PdZr<sub>6</sub>Se<sub>2</sub> (P-62m), at 15 GPa / PBEsol / density of electronic states g(E) within roughly 0.2 eV on either side of the Fermi level: 0.543 states/eV per atom
NiSr<sub>3</sub>As<sub>2</sub>O<sub>9</sub> (P-3m1) / PBEsol / density of electronic states g(E) within roughly 0.4 eV on either side of the Fermi level: 0.290 states/eV per atom / spin polarization P close to the Fermi level: -61.55 % / maximum atom-resolved spin moment: 1.557 μ_B